formula  symmetry  case  method  remark  result
an extra Na atom in amorphous Ta39Al14N47  -  relaxed from the largest voids, mean over sites  RPBE on r2SCAN geometries  not checked against measurements; a learned potential made the glass  formation energy in the Na-rich limit (bulk Na reference) 1.25 eV
Ta2N  P-31m, trigonal  S bound to the Ta vacancy, S at Ta vacancy, 5 Ta and 1 N neighbours, host N displaced off lattice sites, vacancy formation included, S2 gas and elemental Ta references  RPBE on rescaled r2SCAN geometries  not checked against measurements  solution energy without ZPE correction 1.85 eV; heat of solution with the ZPE correction calculated in r2SCAN 1.89 eV